r2SCAN+rVV10 gives the band of the symmetric W-F stretch of F bonded to W (mixed with the bend of OH bonded to two Hf; one mode per cell) at the reacting site after the step O-H* + WF6 → O-WF5* + HF on hydroxyl-terminated monoclinic HfO2(-111) with 2.3 terminal and 2.3 bridged OH per nm² (1.3 nm² per periodic cell) (remark: the product may have lower forms) a bond length averaged over the stretching bonds of 1.848 Å, a longitudinal Cartesian force constant between the bonded atoms of 27.2 eV/Å² and a contribution of the assigned motion to the band of 74 %. r2SCAN+rVV10 gives the band of the Si-Si stretch of SiH3 bonded to Si (mixed with the Si-Si stretch of SiH2 bonded to two Si; motion of the slab's own bonds; one mode per cell) at the reacting site after the step Si2H6(g) → Si2H5* + H* (at an adatom and the nearest rest atom (bare Si and bare Si)) on clean Si(111)-2×2 with adatoms (1.5 nm² cell) (remark: the product may have lower forms) a bond length averaged over the stretching bonds of 2.342 Å, a longitudinal Cartesian force constant between the bonded atoms of 9.4 eV/Å² and a contribution of the assigned motion to the band of 49 %. DFT (PBEsol) predicts that the band of the symmetric Si-C stretch of CH3 bonded to Si (mixed with the Si-N stretch of N bonded to two C and Si; one mode per cell) at the reacting site after the step O-H* + SiMe2(NMe2)2 → O-SiMe2(NMe2)* + HNMe2 on α-cristobalite SiO2(101) with 4.9 single silanols per nm² (1.6 nm² cell) (remark: the product may have lower forms) has a bond length averaged over the stretching bonds of 1.857 Å. DFT (PBEsol) gives the band of the O-H stretch of OH bonded to two Al (the higher in wavenumber of 2 such; 2 modes per cell) at the reacting site before the step O-H* + O-HfCl3* → (O)2HfCl2* + HCl (earlier: HfCl4 binds at O-H and loses Cl as HCl) on hydroxylated α-Al2O3(0001) with a bridging OH density of 15.3 nm⁻² (1.4 nm² per periodic cell) a bond length averaged over the stretching bonds of 0.968 Å. r2SCAN+rVV10 predicts that the band of the symmetric C-H stretch of CH3 bonded to C (one mode per cell) at the reacting site after the step EtSH → SEt* + H* (EtSH dissociates at a bond to H) on adsorbate-free Ru(0001) (1.0 nm² per periodic cell) (remark: the product may have lower forms) has a bond length averaged over the stretching bonds of 1.093 Å and a longitudinal Cartesian force constant between the bonded atoms of 29.9 eV/Å². DFT (PBEsol) predicts that the band of the symmetric Mo-O stretch of O bonded to Mo (one mode per cell) at the reacting site after the step Si-H* + MoO2Cl2 → Si-MoO2Cl* + HCl on H/4H-SiC(0001) (1 ML, Si on-top sites) (1.0 nm² per periodic cell) (remark: the product may have lower forms) has a bond length averaged over the stretching bonds of 1.683 Å. r2SCAN+rVV10 predicts that the band of the O-H stretch of weakly hydrogen-bonded OH bonded to Al (the higher in wavenumber of 2 such; one mode per cell) on AlN(0001) with a full mixed monolayer on the first-layer Al atoms (75% OH, 25% H2O) (1.0 nm² per periodic cell) (remark: the slab has an unscreened polarization field) has a bond length averaged over the stretching bonds of 0.962 Å and a H-bond contact distance between H and O of 2.43 Å. r2SCAN+rVV10 gives the band of the symmetric Mo-O stretch of O bonded to Mo and Zr (mixed with the skeletal bend at Zr bonded to seven O; one mode per cell) at the reacting site after the step O-H* + MoO2Cl2 → O-MoO2Cl* + HCl on hydroxylated monoclinic ZrO2(-111), with 4.5 bridging OH per nm² (1.3 nm² cell) (remark: the product may have lower forms) a bond length averaged over the stretching bonds of 1.757 Å, a longitudinal Cartesian force constant between the bonded atoms of 33.9 eV/Å² and a contribution of the assigned motion to the band of 77 %.